chromic sulfide in R-3m
functional: r2SCAN+rVV10
magnetic moment per atom: 0.0 Bohr magnetons per atom